According to rev-vdW-DF2, SiH* on Ru(10-15) (1.35 nm² cell) (remark: at best metastable in rev-vdW-DF2) has a mean energy of formation per adsorbate from SiH<sub>4</sub>(g) and H<sub>2</sub>(g) at 3.0 per nm² of -2.38 eV and a mean energy of formation per adsorbate from SiH<sub>4</sub>(g) and H<sub>2</sub>(g) at 14.8 per nm² of -1.50 eV. According to HSE06+rVV10 on r2SCAN+rVV10 geometries, single Al atom on free-standing monolayer 1H-MoSe<sub>2</sub> with a single Mo vacancy (where it lands, in a periodic sheet of 80 atoms) has a HOMO level, with the atom-side vacuum level as zero of -5.74 eV and a LUMO energy referenced to vacuum at the atom-bearing face of -4.67 eV. At the PBEsol level, monoclinic (P21/c) HfO<sub>2</sub> with Y on 3.12% and Sc on 3.12% of cation sites and compensating vacancies on 1.56% of O sites (stress-free, one quasi-random Hf30YScO63 cell) (remark: not checked against measurements) shows an energy relative to the polar orthorhombic Pca2_1 phase of -55.6 meV per formula unit. At the r2SCAN+rVV10 level, a C atom (bonded to 3 H and C; one of 3 alike) of intact adsorbed AlEt3 on (101) face of alpha-cristobalite SiO<sub>2</sub> carrying 4.9 hydroxyls per square nanometre as single silanols (coverage 0.61 per nm²) shows a shortest C-H bond distance of 1.09 Å, a longest C–H bond length of 1.10 Å, a bond length d(C-C) of 1.54 Å and a vertical offset Δz from the highest non-H atom of the pre-adsorption surface of 1.3 Å. At the r2SCAN+rVV10 level, the band of the antisymmetric C-H stretch of CH3 bonded to C (2 modes per cell) at the reacting site after the step Si-H* + Si(nPr)Cl3 → Si-Si(nPr)Cl2* + HCl on H-terminated Si(100)-(2×1) (one H per dimer atom) (1.2 nm² cell) (remark: the product may have lower forms) shows an average length of the stretching bonds of 1.094 Å and a Cartesian harmonic force constant k coupling the two atoms along their bond of 29.7 eV/Å². According to ωB97M-V/SMD//B3LYP-D4 with no outer waters, aqueous [Sn(OH)3(H2O)3]⁺ (octahedral, singlet) has an intrinsic atomic orbital (IAO) charge of the Sn atom of 2.00 e, a mean IAO partial charge on the OH ligands of -0.54 e, a ⟨q<sub>IAO</sub>⟩ of the H₂O ligands of 0.20 e and an intrinsic atomic orbital (IAO) charge of the most positive hydrogen of 0.450 e. At the r2SCAN+rVV10 level, CH<sub>4</sub> adsorbed on OH/H<sub>2</sub>O-terminated GaN(0001), 3 OH and 1 H<sub>2</sub>O per 4 top Ga atoms (coverage 0.95 per nm², intact) (remark: the slab has an unscreened polarization field; the surface is metastable, as it has a lower form) shows a sum of the net atomic Bader charges over the adsorbate of 0.00 e and a vacuum level shift ΔE<sub>vac</sub> due to adsorption of -0.02 eV. According to ωB97M-V without VV10//ωB97X-D3(BJ), gaseous AlMe2(SiCl3) (name: dimethyl(trichlorosilyl)aluminium) has a permanent dipole moment of 3.33 D. At the ωB97M(2) with measured sublimation enthalpies and rev-vdW-DF2's formation energy of the solid level, the reaction 5 Rh(acac)3(g) + 3 SiHCl3(g) + 21/2 H2(g) → Rh5Si3(s) + 15 CH3CCH(g) + 15 CH2CO(g) + 9 HCl(g) + 15 H2O(g) (acac: acetylacetonate) (remark: the same calculation in ωB97M-V missed its lab check) shows a reaction enthalpy at 298 K of 41.93 eV. At the r²SCAN level, an O atom (bonded to 3 Ga; 2.84 Å from the defect) at an O vacancy (charge 0; the missing O was bonded to 2 Ga and 1 Zn; nearest metals Zn at 1.6 Å, Ga at 1.6 Å, Ga at 1.6 Å, Ga at 3.1 Å and Ga at 3.3 Å) in amorphous mixed oxide of indium, gallium and zinc in the atomic proportions 1:2:1 (remark: not checked against measurements; a learned potential made the glass; with the core hole its sign may differ) shows an O 1s XPS binding energy shift (initial-state approximation) referenced to the mean of all O sites in the defect-free film of 0.28 eV and an O 1s BE shift (initial state only, same atom, defective minus pristine) of 0.02 eV. According to r2SCAN with HSE06 band edges + a polaron self-interaction correction, a substitutional Al impurity at the Pb site in tetragonal TiPbO<sub>3</sub> in P4mm (remark: the host's gap is unsure; this method missed its lab check) has an E(0/+1) - E<sub>VBM</sub> of 2.88 eV and an E<sub>CBM</sub> - E(0/+1) of 0.18 eV. At the rev-vdW-DF2 on r2SCAN+rVV10 geometries level, a single Br atom on freestanding graphene with one C monovacancy (at the transition state for passing through) shows a total spin moment M<sub>s</sub> of 1 μB. According to r²SCAN, Al-substituted wurtzite Ga<sub>0.75</sub>Sc<sub>0.25</sub>N (16.7% cation-site substitution) (stress-free, one quasi-random Ga28Sc12Al8N48 cell, lowest unconstrained path found for polarization reversal in 48 formula units) (remark: not checked against measurements) has an energy barrier to polarisation reversal, ΔE<sub>b</sub> of 85.5 meV per formula unit. According to LAK on r2SCAN geometries, an O atom (bonded to 2 In, 1 Ga and 1 Zn; 3.99 Å from the defect) at interstitial H (charge -1; as H on metal; nearest metals Ga at 1.8 Å, In at 2.0 Å, Ga at 2.8 Å, Ga at 3.0 Å and Ga at 3.2 Å) in amorphous mixed oxide of indium, gallium and zinc in the atomic proportions 2:3:1 (remark: such values missed their lab check; a learned potential made the glass; usually not the lowest form at this charge) has a ¹⁷O NMR quadrupolar coupling parameter C_Q of -3.25 MHz. At the transition-state theory on rev-vdW-DF2//r2SCAN+rVV10 level, the reaction Ru(tmm)(CO)3 → Ru(tmm)(CO)2* + CO* (Ru(tmm)(CO)3 = tricarbonyl(trimethylenemethane)ruthenium) at a full inhibitor layer of butylphosphonic acid (bound by BuPO3H2 → PC4H10O3* + ½ H2; 5.9 per nm²) on clean (110) facet of Mo (1.54 nm² cell, gas at 10 Pa) (remark: not checked against measurements; a surface atom is drawn up, over an unknown barrier; from a constrained structure, not a true saddle; its electronic state is in doubt; the inhibitors move aside, over an unknown barrier; with estimated vibrations) shows a log10 of the first-order rate constant for reaction of the adsorbed species, in s⁻¹, at 250 °C of -88.4. At the scalar-relativistic PBE0 level, a pair of neutral F and As atoms in vacuum (lowest electronic state found, relative to the separate atoms) (remark: not checked against measurements) shows a pair potential V(r) at r = 0.45 Å of 816.5 eV, a pair potential V(r) at r = 0.5 Å of 599.1 eV, a pair potential V(r) at r = 0.6 Å of 343.0 eV, a pair potential V(r) at r = 0.7 Å of 207.2 eV, a pair potential V(r) at r = 0.8 Å of 122.0 eV and a pair potential V(r) at r = 0.9 Å of 69.18 eV.